First-principles data

GFN1-xTB (tight binding) run on In3AlN4 [R3m] finished: elastic constant C44 = 29.38 GPa, Poisson's ratio (Hill average) = 0.322, Vickers hardness (empirical estimate) = 4.881 GPa, longitudinal speed of sound in a polycrystal = 4.724 km/s, transverse speed of sound in a polycrystal = 2.421 km/s, elastic Debye temperature = 319.8 K
PET-OMat-S (machine-learned potential) run on Ga5B2N7 [R3m] finished: elastic constant C44 = 94.56 GPa, Poisson's ratio (Hill average) = 0.408, Vickers hardness (empirical estimate) = 5.859 GPa
PET-OMat-S (machine-learned potential) run on HfZrN2 [P-6m2] finished: elastic constant C44 = 79.35 GPa, Poisson's ratio (Hill average) = 0.270, longitudinal speed of sound in a polycrystal = 6.259 km/s, transverse speed of sound in a polycrystal = 3.515 km/s, elastic Debye temperature = 505.7 K
SevenNet-0 (machine-learned potential) run on Pb2ZrTiO6 [P4/mmm] finished: elastic constant C44 = 65.61 GPa, Poisson's ratio (Hill average) = 0.303, longitudinal speed of sound in a polycrystal = 5.786 km/s, transverse speed of sound in a polycrystal = 3.078 km/s, elastic Debye temperature = 427.9 K
PBE run on L12 ScPd3 [Pm-3m] finished: elastic constant C44 = 84.15 GPa, Poisson's ratio (Hill average) = 0.314, longitudinal speed of sound in a polycrystal = 4.957 km/s, transverse speed of sound in a polycrystal = 2.580 km/s, elastic Debye temperature = 340.1 K
PBEsol run on In3PAsSb [P3m1] (remark: doubtful) finished: elastic constant C44 = 21.81 GPa, Poisson's ratio (Hill average) = 0.321, Vickers hardness (empirical estimate) = 3.236 GPa, longitudinal speed of sound in a polycrystal = 3.877 km/s, transverse speed of sound in a polycrystal = 1.992 km/s, elastic Debye temperature = 215.4 K
PET-OMat-S (machine-learned potential) run on TiBiAl2O6 [R3] finished: elastic constant C44 = 69.49 GPa, Poisson's ratio (Hill average) = 0.290, longitudinal speed of sound in a polycrystal = 6.486 km/s, transverse speed of sound in a polycrystal = 3.530 km/s, elastic Debye temperature = 533.4 K
PET-MAD-S 1.6 (machine-learned potential) run on Ga2Al3N2As3 [R3m] finished: elastic constant C44 = 46.60 GPa